crystal & space group & theory & result \\
\hline
LiAsTe2 & Cc & r2SCAN+rVV10 & Te 5p PDOS per atom integrated over occupied states 4.4; occupied Te 5p band centre relative to the VBM -2.19 eV \\
Hf$_6$CoSi$_2$ & P$\bar{6}$2m, no. 189 & r²SCAN & Hf 5d PDOS per atom integrated over occupied states 3.1; occupied Hf 5d band centre relative to E$_F$ -1.84 eV; Co 3d PDOS per atom integrated over occupied states 7.9; occupied Co 3d band centre relative to E$_F$ -2.08 eV; Si 3p PDOS per atom integrated over occupied states 3.0; occupied Si 3p band centre relative to E$_F$ -2.90 eV \\
Ti4CAs2P & P-3m1 & r²SCAN & Ti 3d PDOS per atom integrated over occupied states 2.9; occupied Ti 3d band centre relative to E$_F$ -2.54 eV; C 2p PDOS per atom integrated over occupied states 3.4; occupied C 2p band centre relative to E$_F$ -3.06 eV; As 4s PDOS per atom integrated over occupied states 1.6; occupied As 4s band centre relative to E$_F$ -11.22 eV \\
β-NbPd$_3$ & Pmmn, no. 59 & r²SCAN & Nb 4d PDOS per atom integrated over occupied states 4.0; occupied Nb 4d band centre relative to E$_F$ -3.08 eV; Pd 4d PDOS per atom integrated over occupied states 9.2; occupied Pd 4d band centre relative to E$_F$ -3.56 eV \\
Nb2Ru3Ga & P4/mmm & r²SCAN & Ga 4p PDOS per atom integrated over occupied states 2.1; occupied Ga 4p band centre relative to E$_F$ -4.28 eV \\
YNb$_6$Sn$_6$ & P6/mmm, no. 191 & r²SCAN & Y 4d PDOS per atom integrated over occupied states 2.2; occupied Y 4d band centre relative to E$_F$ -1.93 eV; Nb 4d PDOS per atom integrated over occupied states 4.3; occupied Nb 4d band centre relative to E$_F$ -2.01 eV; Sn 5s PDOS per atom integrated over occupied states 1.3; occupied Sn 5s band centre relative to E$_F$ -7.65 eV \\
MoO2(HPO4)·H2O & P21/m & r2SCAN+rVV10 & Mo 4d PDOS per atom integrated over occupied states 3.4; occupied Mo 4d band centre relative to the VBM -3.77 eV; H 1s PDOS per atom integrated over occupied states 0.3; occupied H 1s band centre relative to the VBM -6.81 eV; P 3p PDOS per atom integrated over occupied states 1.1; occupied P 3p band centre relative to the VBM -5.31 eV \\
Mg$_2$Ag$_3$Al & Cmcm, no. 63 & r²SCAN & Ag 4d PDOS per atom integrated over occupied states 9.8; occupied Ag 4d band centre relative to E$_F$ -5.34 eV; Al 3p PDOS per atom integrated over occupied states 3.2; occupied Al 3p band centre relative to E$_F$ -2.97 eV \\
KIn(BF4)2 & P-3 & r²SCAN & B 2p PDOS per atom integrated over occupied states 0.8; occupied B 2p band centre relative to the VBM -6.37 eV; F 2p PDOS per atom integrated over occupied states 5.6; occupied F 2p band centre relative to the VBM -4.17 eV \\
Bi$_2$WO$_6$ & C2/m, no. 12 & r²SCAN & Bi 6s PDOS per atom integrated over occupied states 1.8; occupied Bi 6s band centre relative to the VBM -8.26 eV; Bi 6p PDOS per atom integrated over occupied states 1.2; occupied Bi 6p band centre relative to the VBM -3.70 eV; W 5d PDOS per atom integrated over occupied states 3.1; occupied W 5d band centre relative to the VBM -4.65 eV \\
La$_4$IrPSe$_2$ & P2/m, no. 10 & r2SCAN+rVV10 & P 3p PDOS per atom integrated over occupied states 3.8; occupied P 3p band centre relative to E$_F$ -2.52 eV; Se 4p PDOS per atom integrated over occupied states 4.5; occupied Se 4p band centre relative to E$_F$ -3.89 eV \\
Nb$_2$V$_4$W$_3$ & P$\bar{3}$m1, no. 164 & r²SCAN & Nb 4d PDOS per atom integrated over occupied states 4.4; occupied Nb 4d band centre relative to E$_F$ -2.00 eV; V 3d PDOS per atom integrated over occupied states 3.9; occupied V 3d band centre relative to E$_F$ -1.41 eV; W 5d PDOS per atom integrated over occupied states 5.0; occupied W 5d band centre relative to E$_F$ -2.19 eV \\
Mg$_2$RuAl & P4mm, no. 99 & r²SCAN & Ru 4d PDOS per atom integrated over occupied states 7.9; occupied Ru 4d band centre relative to E$_F$ -1.98 eV; Al 3p PDOS per atom integrated over occupied states 2.6; occupied Al 3p band centre relative to E$_F$ -3.21 eV \\
Y$_3$Ni$_4$Ge$_4$ & Immm, no. 71 & r²SCAN & Y 4d PDOS per atom integrated over occupied states 2.1; occupied Y 4d band centre relative to E$_F$ -2.55 eV; Ni 3d PDOS per atom integrated over occupied states 8.9; occupied Ni 3d band centre relative to E$_F$ -1.96 eV; Ge 4s PDOS per atom integrated over occupied states 1.4; occupied Ge 4s band centre relative to E$_F$ -9.16 eV \\
Na$_2$Cu$_2$ZrS$_4$ & C2/m, no. 12 & r²SCAN & Cu 3d PDOS per atom integrated over occupied states 9.7; occupied Cu 3d band centre relative to the VBM -2.54 eV; Zr 4d PDOS per atom integrated over occupied states 2.7; S 3p PDOS per atom integrated over occupied states 4.9; occupied S 3p band centre relative to the VBM -3.84 eV \\
Y$_3$NiSn$_2$ & Pnma, no. 62 & r²SCAN & Sn 5p PDOS per atom integrated over occupied states 3.3; occupied Sn 5p band centre relative to E$_F$ -2.23 eV \\